Simulation summary

a-AlN, reaction Al-N + H2S → Al-SH + H-N of one molecule with one Al-N bond, at one 1.87 Å bond picked as typical, with the attacked Al bonded to 4 N, and the leaving N to 3 Al at angles of 110° and 114° to the bond, before the molecule comes by r2SCAN+rVV10 (remark: a learned potential made the glass) -> Bader charge on the attacked Al atom 2.41 e, partial charge (Bader) on the leaving N -2.34 e
short-circuited metal-insulator-metal stack (metal: W(110), insulator: wurtzite Al$_{0.67}$Sc$_{0.33}$N(0001)), 8 cation planes thick, ordered alloy with zigzag chains of the rarer cation, bcc W strained to fit the film, abrupt single-domain model, with 1 N added for each outermost cation at its top interface, polarized toward the top interface, planes counted from the interface that the polarization points away from by r2SCAN+rVV10 (remark: not checked against measurements) -> avg. cation Bader charge, cation plane no. 7 2.22 e, avg. cation Bader charge, cation plane no. 8 2.24 e
monoclinic HfO$_{2}$, La$_{Hf}$-C$_{O}$ pair, charge 0, spin 1/2, on the O site with 4 Hf at a mean 2.20 Å, about C1 symmetry by PBEsol on HSE06 geometries -> combined contribution of all carbon atoms to the net spin magnetisation 0.54 electrons, combined contribution of all hafnium atoms to the net spin magnetisation 0.09 electrons, combined contribution of all lanthanum atoms to the net spin magnetisation 0.03 electrons, combined contribution of all oxygen atoms to the net spin magnetisation 0.34 electrons
alpha-GaN, point defect Au$_{Ga}$, charge -2 by PBEsol (remark: from a small supercell, whose images affect the defect strongly; rough, as an atom is too loosely held to be harmonic) -> k$_{stretch}$(Au–N) for the 2 nearest N atoms 6.4 eV/Å², Au–N bond-stretching force constant k (3rd–4th closest N atoms) 2.5 eV/Å²
alpha-Ge, V$_{Ge}$-Ga$_{Ge}$ pair, at the measured lattice, charge -3 by r²SCAN -> q$_{Bader}$(Ge) averaged over 3 atoms 5.0 Å from the defect center -0.01 e
bare ruthenium (0001) substrate, loss peak (mostly the C-O stretch of CO bonded to Ru) in the infrared difference spectrum (after less before, reacting groups only, field normal to the surface, 20 cm-1 line width) of the step W(CO)5* → W(CO)4* + CO* (earlier: W(CO)6 dissociates at its bond to CO), 1.0 nm² cell by r2SCAN+rVV10 (remark: not checked against measurements; the product may have lower forms) -> equivalent single-line IR intensity of the bleach (peak-height basis, per cell) 1.6 km/mol
a shorted capacitor of polar (Pca21) Hf0.5Zr0.5O2 (001) between W(110) electrodes, 8 cation planes thick, ordered alloy, bcc W strained to fit the film, abrupt single-domain model, polarization counted from cubic fluorite, with Nb in place of all the outermost cations and 1/2 O added for each outermost cation at its top interface, at the top electrode by TASK on r2SCAN+rVV10 geometries (remark: the same calculation in r2SCAN+rVV10 missed its lab check; includes any change in the interface's bonding) -> electron barrier change ΔΦ$_{n}$ upon polarization switching (away from the electrode minus toward it) 0.09 eV
MoOCl$_{3}$ + H$_{2}$O$_{2}$ → MoO(OOH)Cl$_{2}$ + HCl (gas-phase protonolysis) by CCSD(T)//ωB97X-D3(BJ) (remark: the same calculation in ωB97M-V missed its lab check on transition metals' reaction enthalpies) -> Δ$_{r}$H(298 K) -21.6 kJ/mol
Si(111)-2×2, clean, adatom-terminated, reaction GeCl4(g) → GeCl3* + Cl* (dissociative adsorption; GeCl3 goes to the Si rest atom and Cl to the Si adatom) at an adatom and the nearest rest atom (bare Si and bare Si), 1.54 nm² cell by r2SCAN+rVV10 -> final-state Ge–Si bond length (new bond) 2.39 Å, final-state Cl–Si bond length (new bond) 2.06 Å
α-Al2O3 (R-3c), C on O's site, net spin 1 μB at charge +3 and 0 μB at charge +2 by DD-r2SCAN (remark: it has rearranged away from the named sites; such values missed their lab check) -> spectral width of the emission at T = 0 K (e⁻ capture, initial q = +3) 0.88 eV, free-to-bound emission linewidth at 0 K (hole capture in charge state +2) 0.88 eV
adsorbate-free InSb(110), reaction Sb(CH3)3(g) → Sb(CH3)2* + CH3* (dissociative adsorption; Sb(CH3)2 goes to the Sb atom and CH3 to the In atom) at two bonded surface atoms (bare In and bare Sb), 1.80 nm² cell by r2SCAN+rVV10 (remark: not checked against measurements) -> E$_{ads}$ before reaction (negative = bound) -0.97 eV, energy of reaction, from isolated reactants to product -0.86 eV
amorphous oxide of Ga and Zn in the atomic ratio 1:1, Zn atom (bonded to 4 O; 2.53 Å from the defect) (the lower in coupling of 2 such) at an O vacancy holding two H (charge +2; as one H on metal and a hydroxyl; the missing O was bonded to 1 Ga and 2 Zn; nearest metals Ga at 1.7 Å, Zn at 2.1 Å, Zn at 2.1 Å, Zn at 2.9 Å and Zn at 3.8 Å) by r²SCAN (remark: such values missed their lab check; a learned potential made the glass) -> ⁶⁷Zn NQCC (C_Q) -29.1 MHz, quadrupolar asymmetry parameter η$_{Q}$ 0.43